Simulation summary

At the DFT-r2SCAN level, Y₂TeSe in R3m shows a compression modulus of 74 GPa.
According to r2SCAN+U, Ca2Ni3O8 in C2/m has a compression modulus of 147 GPa.
According to DFT-r2SCAN, RbAl(SO₄)₂ in P3̄ has a compression modulus of 34 GPa.
At the DFT-r2SCAN level, LaMg₂Pd in Cmcm shows a compression modulus of 56 GPa.
According to DFT-r2SCAN, Mn₆ZnGaN₂ in Fm3̄m has a compression modulus of 120 GPa.
According to DFT-r2SCAN, Mg₂SnGeP₄ in I4̄ has a compression modulus of 67 GPa.
At the DFT-r2SCAN level, MnNi₅ in Cmmm shows a compression modulus of 195 GPa.
According to DFT-r2SCAN, ScZr₂N₃ in C2/m has a compression modulus of 247 GPa.
According to DFT-r2SCAN, CaGdO₂ in R3̄m has a compression modulus of 135 GPa.
According to DFT-r2SCAN, Fe₃Pd₁₃ in P4/mmm has a compression modulus of 185 GPa.
According to r2SCAN+rVV10, AgCd₂AlS₄ in Pmn2₁ has a compression modulus of 67 GPa.
According to r2SCAN+U, Mn₃Sn(PO₄)₄ in Pm has a compression modulus of 46 GPa.
According to DFT-r2SCAN, full-Heusler Co₂FeAl has a compression modulus of 205 GPa.
According to DFT-r2SCAN, Li₂MgSnS₄ in I4̄ has a compression modulus of 39 GPa.
At the DFT-r2SCAN level, Ho₂Th in Immm shows a compression modulus of 46 GPa.
According to DFT-r2SCAN, Gd2Be2GeO7 in P-421m has a compression modulus of 163 GPa.